With r2SCAN+rVV10, we obtain for initially bare rutile SnO2(110), after adsorbing 2.3 HF per nm² (1.29 nm² cell) (remark: sensitive to the slab's thickness) an avg. Bader partial charge prior to modification, surface Sn binding 1 added F of 2.53 e, a mean Bader charge of surface Sn bonded to 1 added F, after modification of 2.63 e, an avg. Sn-O back bond length, surface before modification, intact bonds, surface Sn with 1 added F of 2.035 Å and an average length of the unbroken Sn–O back bonds after surface modification, for surface Sn atoms with 1 added F attached of 2.089 Å.
Calculations on H-adsorbed ZrN(100) (θ = 14.3 H/nm², initially adsorbate-free surface) (simulation cell with a 0.84 nm² cross-section parallel to the surface) with r2SCAN+rVV10 (remark: a rebuilt layer, which a real surface needn't reach) yield an average Bader charge before modification on lifted surface N bonded to 3 added H of -1.93 e and an average Bader atomic charge after the modification, for lifted surface N bonded to 3 of the added H of -1.19 e.
Calculations on initially clean rutile GeO2(110) with 8.4 O atoms per nm² each replaced by 2 F atoms (simulation cell with a 1.07 nm² cross-section parallel to the surface) with r2SCAN+rVV10 (remark: sensitive to the slab's thickness) yield an average Bader charge before modification on lifted surface Ge bonded to 3 added F of 2.56 e and an average Bader atomic charge after the modification, for lifted surface Ge bonded to 3 of the added F of 2.69 e.
Calculations on β-Si3N4(10-10) terminated with 4.5 NH2 and 4.5 NH per nm², at an adsorbed HCl coverage of 4.5 per nm² (simulation cell with a 1.32 nm² cross-section parallel to the surface) with r2SCAN+rVV10 yield an avg. Bader partial charge prior to modification, surface Si binding 1 added Cl of 3.21 e, a mean Bader charge of surface Si bonded to 1 added Cl, after modification of 3.17 e, an avg. Si-N back bond length, surface before modification, intact bonds, surface Si with 1 added Cl of 1.733 Å and an average length of the unbroken Si–N back bonds after surface modification, for surface Si atoms with 1 added Cl attached of 1.713 Å.
With r2SCAN+rVV10, we obtain for fluorinated anatase TiO2(101) with 5.2 terminal and 5.2 bridge-bonded F/nm², after 2:1 F-for-O substitution at 3.4 O/nm² (simulation cell with a 1.16 nm² cross-section parallel to the surface) (remark: a rebuilt layer, which a real surface needn't reach) an avg. Bader partial charge prior to modification, surface Ti binding 1 added F of 2.40 e, a mean Bader charge of surface Ti bonded to 1 added F, after modification of 2.38 e, an initial average length of the back bonds to fluorine and oxygen left intact by the modification, for surface titanium that binds 1 of the introduced fluorine atoms of 1.957 Å and a bond distance averaged over the intact back bonds from surface Ti carrying 1 added F to its F and O neighbors, after modification of 1.914 Å.
Calculations on W(110) + 14.2 N/nm² (adsorbed on the bare surface) (simulation cell with a 0.85 nm² cross-section parallel to the surface) with r2SCAN+rVV10 (remark: a rebuilt layer, which a real surface needn't reach) yield an avg. Bader partial charge prior to modification, surface W binding 3 added N of -0.07 e, a mean Bader charge of surface W bonded to 3 added N, after modification of 1.13 e, an avg. W-W back bond length, surface before modification, intact bonds, surface W with 3 added N of 2.716 Å and a mean W–W back-bond length after modification, intact back bonds of surface W bonded to 3 added N of 2.870 Å.
With r2SCAN+rVV10, we obtain for a rearranged form of bare monoclinic ZrO2(001), after adsorbing 2.8 HCl per nm² (1.07 nm² cell) (remark: a rebuilt layer, which a real surface needn't reach) an avg. Bader partial charge prior to modification, surface Zr binding 1 added Cl of 2.61 e, a mean Bader charge of surface Zr bonded to 1 added Cl, after modification of 2.63 e, an avg. Zr-O back bond length, surface before modification, intact bonds, surface Zr with 1 added Cl of 2.102 Å and an average length of the unbroken Zr–O back bonds after surface modification, for surface Zr atoms with 1 added Cl attached of 2.131 Å.
With r2SCAN+rVV10, we obtain for initially bare α-Al2O3(1-102), after replacing 4.1 O per nm² by S (simulation cell with a 1.22 nm² cross-section parallel to the surface) an avg. Bader partial charge prior to modification, surface Al binding 1 added S of 2.58 e, a mean Bader charge of surface Al bonded to 1 added S, after modification of 2.53 e, an avg. Al-O back bond length, surface before modification, intact bonds, surface Al with 1 added S of 1.887 Å and an average length of the unbroken Al–O back bonds after surface modification, for surface Al atoms with 1 added S attached of 1.899 Å.
Calculations on I/Si(100), coverage 13.5 I nm⁻², adsorbed on the clean p(2×2) buckled-dimer reconstruction (simulation cell with a 1.18 nm² cross-section parallel to the surface) with r2SCAN+rVV10 (remark: a rebuilt layer, which a real surface needn't reach) yield an avg. Bader partial charge prior to modification, surface Si binding 1 added I of -0.13 e, a mean Bader charge of surface Si bonded to 1 added I, after modification of 0.32 e, an avg. Si-Si back bond length, surface before modification, intact bonds, surface Si with 1 added I of 2.359 Å and a mean Si–Si back-bond length after modification, intact back bonds of surface Si bonded to 1 added I of 2.374 Å.
With r2SCAN+rVV10, we obtain for Ru(10-10) + 4.4 H/nm² (adsorbed on the bare surface) (simulation cell with a 0.92 nm² cross-section parallel to the surface) (remark: its electronic state is in doubt; r2SCAN+rVV10's magnetism here may be an artefact) an avg. Bader partial charge prior to modification, surface Ru binding 1 added H of -0.04 e, a mean Bader charge of surface Ru bonded to 1 added H, after modification of 0.07 e, an avg. Ru-Ru back bond length, surface before modification, intact bonds, surface Ru with 1 added H of 2.627 Å and a mean Ru–Ru back-bond length after modification, intact back bonds of surface Ru bonded to 1 added H of 2.641 Å.
Calculations on Mo(211) + 6.2 N/nm² (adsorbed on the bare surface) (simulation cell with a 0.97 nm² cross-section parallel to the surface) with r2SCAN+rVV10 (remark: r2SCAN+rVV10's magnetism here may be an artefact) yield an avg. Bader partial charge prior to modification, surface Mo binding 1 added N of 0.05 e, a mean Bader charge of surface Mo bonded to 1 added N, after modification of 0.37 e, an avg. Mo-Mo back bond length, surface before modification, intact bonds, surface Mo with 1 added N of 2.704 Å and a mean Mo–Mo back-bond length after modification, intact back bonds of surface Mo bonded to 1 added N of 2.745 Å.
Calculations on Ir(111) carrying 0.25 ML fcc-site O in a (2×2) overlayer, with 11.8 F atoms per nm² adsorbed (simulation cell with a 1.02 nm² cross-section parallel to the surface) with r2SCAN+rVV10 (remark: a rebuilt layer, which a real surface needn't reach; r2SCAN+rVV10's magnetism here may be an artefact) yield an avg. Bader partial charge prior to modification, surface Ir binding 1 added F of 0.17 e, a mean Bader charge of surface Ir bonded to 1 added F, after modification of 0.47 e, a mean length of the intact back bonds to Ir, O before the modification (surface Ir bonded to 1 F of the added atoms) of 2.709 Å and a mean length of the intact back bonds to Ir, O after the modification (surface Ir bonded to 1 F of the added atoms) of 2.692 Å.
With r2SCAN+rVV10, we obtain for the dimer-reconstructed Ge(100)-(2×1) surface, each dimer atom capped by one H, after uptake of 0.8 HF nm⁻² (simulation cell with a 1.28 nm² cross-section parallel to the surface) (remark: a rebuilt layer, which a real surface needn't reach) an avg. Bader partial charge prior to modification, surface Ge binding 1 added F of 0.31 e, a mean Bader charge of surface Ge bonded to 1 added F, after modification of 0.66 e, an avg. Ge-Ge back bond length, surface before modification, intact bonds, surface Ge with 1 added F of 2.464 Å and a mean Ge–Ge back-bond length after modification, intact back bonds of surface Ge bonded to 1 added F of 2.470 Å.
With r2SCAN+rVV10, we obtain for La2O3(0001) (hexagonal), starting from the bare surface, with 1.7 O per square nanometre exchanged for 2 F apiece (simulation cell with a 1.20 nm² cross-section parallel to the surface) an avg. Bader partial charge prior to modification, surface La binding 1 added F of 2.09 e, a mean Bader charge of surface La bonded to 1 added F, after modification of 2.11 e, an avg. La-O back bond length, surface before modification, intact bonds, surface La with 1 added F of 2.515 Å and an average length of the unbroken La–O back bonds after surface modification, for surface La atoms with 1 added F attached of 2.495 Å.
With r2SCAN+rVV10, we obtain for GaN(10-10) with OH singly capping each uppermost Ga and H singly capping each uppermost N, at an adsorbed HF loading of 8.1 per nm² (simulation cell with a 0.99 nm² cross-section parallel to the surface) (remark: a rebuilt layer, which a real surface needn't reach) an average Bader charge before modification on lifted surface O bonded to 1 added H of -1.26 e and an average Bader atomic charge after the modification, for lifted surface O bonded to 1 of the added H of -1.25 e.
With r2SCAN+rVV10, we obtain for a rearranged form of α-cristobalite SiO2(101) with NH2, after adsorbing 3.7 HF per nm² (1.63 nm² cell) (remark: the surface is metastable, as it has a lower form) an avg. Bader partial charge prior to modification, surface Si binding 1 added F of 3.33 e, a mean Bader charge of surface Si bonded to 1 added F, after modification of 3.37 e, an avg. Si-O back bond length, surface before modification, intact bonds, surface Si with 1 added F of 1.623 Å and an average length of the unbroken Si–O back bonds after surface modification, for surface Si atoms with 1 added F attached of 1.607 Å.
Calculations on Rh(100) + 3.5 I/nm² (adsorbed on the bare surface) (simulation cell with a 1.15 nm² cross-section parallel to the surface) with r2SCAN+rVV10 (remark: its electronic state is in doubt; r2SCAN+rVV10's magnetism here may be an artefact) yield an avg. Bader partial charge prior to modification, surface Rh binding 1 added I of -0.04 e, a mean Bader charge of surface Rh bonded to 1 added I, after modification of -0.01 e, an avg. Rh-Rh back bond length, surface before modification, intact bonds, surface Rh with 1 added I of 2.650 Å and a mean Rh–Rh back-bond length after modification, intact back bonds of surface Rh bonded to 1 added I of 2.659 Å.
Calculations on initially bare Pd(111), after adsorbing 15.3 Br per nm² (0.79 nm² cell) with r2SCAN+rVV10 (remark: a rebuilt layer, which a real surface needn't reach; its electronic state is in doubt; r2SCAN+rVV10's magnetism here may be an artefact) yield an average Bader charge before modification on lifted surface Pd bonded to 4 added Br of -0.04 e, an average Bader atomic charge after the modification, for lifted surface Pd bonded to 4 of the added Br of 0.45 e, an average length of the intact Pd–Pd back bonds before surface modification, for a lifted surface Pd that binds 4 added Br of 2.751 Å and a mean interatomic distance r(Pd–Pd) in the intact back bonds once the surface is modified, for a lifted surface Pd with 4 added Br attached of 3.349 Å.
Calculations on the SrO-terminated, hydroxylated and reconstructed tetragonal SrTiO3(001) surface with two-Sr-bridging OH and lattice OH, after exchanging 1.7 OH per nm² for Br (simulation cell with a 1.21 nm² cross-section parallel to the surface) with r2SCAN+rVV10 yield an avg. Bader partial charge prior to modification, surface Sr binding 1 added Br of 1.63 e, a mean Bader charge of surface Sr bonded to 1 added Br, after modification of 1.62 e, an avg. Sr-O back bond length, surface before modification, intact bonds, surface Sr with 1 added Br of 2.613 Å and an average length of the unbroken Sr–O back bonds after surface modification, for surface Sr atoms with 1 added Br attached of 2.598 Å.
With r2SCAN+rVV10, we obtain for Si0.5Ge0.5(100) p(2×2) buckled-dimer surface with 6.5 HF nm⁻² adsorbed on the initially clean surface (simulation cell with a 1.23 nm² cross-section parallel to the surface) (remark: a rebuilt layer, which a real surface needn't reach; one random arrangement of the alloy) an average Bader charge before modification on lifted surface Si bonded to 3 added F of 0.15 e, an average Bader atomic charge after the modification, for lifted surface Si bonded to 3 of the added F of 2.58 e, an avg. Si–Ge backbond length, pre-modification (only bonds left intact, raised surface Si with 3 added F attached) of 2.443 Å and a mean bond length after surface treatment for the retained back bonds to germanium of a lifted surface silicon atom binding 3 added F of 2.343 Å.
Calculations on 4H polytype SiC(11-20), adsorbed Cl coverage 11.2 nm⁻² on the initially clean surface (simulation cell with a 1.07 nm² cross-section parallel to the surface) with r2SCAN+rVV10 (remark: a rebuilt layer, which a real surface needn't reach) yield an avg. Bader partial charge prior to modification, surface Si binding 1 added Cl of 2.81 e, a mean Bader charge of surface Si bonded to 1 added Cl, after modification of 2.81 e, an avg. Si-C back bond length, surface before modification, intact bonds, surface Si with 1 added Cl of 1.830 Å and an average length of the unbroken Si–C back bonds after surface modification, for surface Si atoms with 1 added Cl attached of 1.850 Å.
With r2SCAN+rVV10, we obtain for HBr/GaAs(110) (6.7 molecules nm⁻² adsorbed on the clean surface) (simulation cell with a 1.35 nm² cross-section parallel to the surface) (remark: a rebuilt layer, which a real surface needn't reach) an average Bader charge before modification on lifted surface As bonded to 2 added H of -0.63 e, an average Bader atomic charge after the modification, for lifted surface As bonded to 2 of the added H of 0.23 e, an avg. As–Ga backbond length, pre-modification (only bonds left intact, raised surface As with 2 added H attached) of 2.417 Å and a mean bond length after surface treatment for the retained back bonds to gallium of a lifted surface arsenic atom binding 2 added H of 2.447 Å.
Calculations on AlN(0001) with 75% of the surface Al atoms terminated by OH and 25% by H2O, after adsorption of 1.0 HF/nm² (simulation cell with a 1.00 nm² cross-section parallel to the surface) with r2SCAN+rVV10 (remark: a rebuilt layer, which a real surface needn't reach; the polar slab has an unscreened field; the starting surface has a lower form) yield an average Bader charge before modification on lifted surface Al bonded to 1 added F of 2.52 e and an average Bader atomic charge after the modification, for lifted surface Al bonded to 1 of the added F of 2.61 e.
With r2SCAN+rVV10, we obtain for Nb(110) + 19.6 S/nm² (adsorbed on the bare surface) (simulation cell with a 0.92 nm² cross-section parallel to the surface) (remark: a rebuilt layer, which a real surface needn't reach) an average Bader charge before modification on lifted surface Nb bonded to 4 added S of -0.10 e, an average Bader atomic charge after the modification, for lifted surface Nb bonded to 4 of the added S of 0.89 e, an average length of the intact Nb–Nb back bonds before surface modification, for a lifted surface Nb that binds 4 added S of 2.837 Å and a mean interatomic distance r(Nb–Nb) in the intact back bonds once the surface is modified, for a lifted surface Nb with 4 added S attached of 3.196 Å.
Calculations on the (001) surface of monoclinic WO3, bare at first, then loaded with 1.8 HCl per nm² (simulation cell with a 1.08 nm² cross-section parallel to the surface) with r2SCAN+rVV10 yield an avg. Bader partial charge prior to modification, surface O binding 2 added H of -0.79 e and a mean Bader charge of surface O bonded to 2 added H, after modification of -1.22 e.
With r2SCAN+rVV10, we obtain for initially bare MgO (100) (11.4 nm⁻² O → S) (simulation cell with a 1.41 nm² cross-section parallel to the surface) (remark: a rebuilt layer, which a real surface needn't reach; the slab may be too thin) an average Bader charge before modification on lifted surface Mg bonded to 4 added S of 1.74 e and an average Bader atomic charge after the modification, for lifted surface Mg bonded to 4 of the added S of 1.67 e.